## Mg2SiO4 (Cmc21), external pressure of 5 GPa
r2SCAN+D3(BJ) results
mean high-frequency relative permittivity: 3.068
n∞ (orientational average): 1.752
measured: Mg2SiO4 (forsterite) at ambient pressure: refractive index = 1.65 (approximate mean index)

## ZnHgTi2O6 (R3), +2.4% uniaxial strain along [0001], other dimensions held
r2SCAN+D3(BJ) results
mean high-frequency relative permittivity: 5.813
n∞ (orientational average): 2.411
extraordinary minus ordinary refractive index: -0.165

## KAgZn3S4 (Cm)
PBEsol results
remark: doubtful
mean high-frequency relative permittivity: 5.972
n∞ (orientational average): 2.444

## La3Tl3SeS2Te3 (Cm)
r2SCAN results
mean high-frequency relative permittivity: 7.408
n∞ (orientational average): 2.722

## BaCaW2O8 (I-4)
r2SCAN results
mean high-frequency relative permittivity: 3.417
n∞ (orientational average): 1.848
extraordinary minus ordinary refractive index: 0.002

## V2MoO8 (Cmm2), biaxially strained by +1% in the (001) plane
PBEsol results
remark: doubtful
mean high-frequency relative permittivity: 6.695
n∞ (orientational average): 2.587

## GaAl3Sb3As (Pmm2)
r2SCAN+D4 results
remark: doubtful
mean high-frequency relative permittivity: 10.91
n∞ (orientational average): 3.304

## orthorhombic AgAlO2
r2SCAN+D3(BJ) results
mean high-frequency relative permittivity: 3.867
n∞ (orientational average): 1.966

## SrGa2Te4 (I422)
r2SCAN+D3(BJ) results
remark: doubtful
mean high-frequency relative permittivity: 8.347
n∞ (orientational average): 2.889

## trigonal AgC2N3 (P3121), +2% uniaxial strain along [1-100]
PBEsol results
mean high-frequency relative permittivity: 3.973
n∞ (orientational average): 1.993

## Al4InP4Sb (I-4)
PBEsol results
mean high-frequency relative permittivity: 9.716
n∞ (orientational average): 3.117

## SiO2 (C2221)
LDA results
mean high-frequency relative permittivity: 2.237
n∞ (orientational average): 1.496
measured: SiO2 (phase not stated): electronic permittivity = 2.3 (from n squared); SiO2 (quartz, P3121): refractive index = 1.55 (average index)